{"formula": "SnSeTe", "case": "freestanding sheet", "xc": "WC", "work function φ [eV]": 5.0}
{"formula": "TaWS2Se2", "case": "sheet", "xc": "PBE", "remark": "doubtful", "work function φ [eV]": 5.5}
{"formula": "NbS2", "case": "freestanding sheet, -1.5% in-plane uniaxial strain perpendicular to the shortest lattice vector", "xc": "PBE", "work function φ [eV]": 6.1}
{"formula": "NbWTe4", "case": "sheet", "xc": "BLYP", "work function φ [eV]": 4.7}
{"formula": "Ge2SSe3", "case": "sheet", "xc": "PBE", "work function φ [eV]": 5.6}
{"formula": "C", "case": "freestanding sheet, isotropic in-plane strain of -3%", "xc": "PBEsol", "remark": "doubtful", "work function φ [eV]": 4.0}
{"formula": "TaVNb2S8", "case": "sheet", "xc": "PBEsol", "work function φ [eV]": 5.5}
{"formula": "VSnS2Se2", "case": "freestanding sheet", "xc": "rSCAN", "remark": "doubtful", "work function φ [eV]": 5.7}